DFT results

| Formula | System | Functional | Remark | Harmonic wavenumber [cm-1] |
|---|---|---|---|---|
| (101)-oriented alpha-cristobalite SiO2 with 4.9 Q3 Si-OH surface sites per nm² | band of the Mo-O stretch of O bonded to Mo (the higher in wavenumber of 2 such; one mode per cell) at the reacting site after the step O-SiMe3* + MoO2Cl2 → O-MoO2Cl* + SiMe3Cl (earlier: SiMe3(NMe2) binds at O-H and loses NMe2 as HNMe2), 1.6 nm² per periodic cell | PBEsol | such values missed their lab check in r2SCAN+rVV10; the product may have lower forms | 998 |